Calculated properties

BLYP gives the SnZn2Sb2(100) surface [I4cm, tetragonal] (4.2 Å thick film) (remark: doubtful: it includes the strain energy of another functional's geometry) a surface energy of 0.1 J m⁻². LDA predicts that Sb_Pb in PbCdSn2Se4 [P-1, triclinic] (1 out of 4) has a computed energy of the lowest unoccupied state relative to the highest occupied state of 0.000 eV. LDA predicts that neutral V_S (next to 4 Zn) in MgZn2S3 [I-4m2, tetragonal] (relative to the pure elements, supercell of 30 atoms) (remark: doubtful: it includes the strain energy of another functional's geometry) has an E_form of 4.3 eV. GGA-PBEsol gives Cd_Mg in Mg2PdAu6 [C2/m, monoclinic] (1 out of 8) a density of states within about 0.4 eV of the Fermi energy of 0.291 states/eV per atom.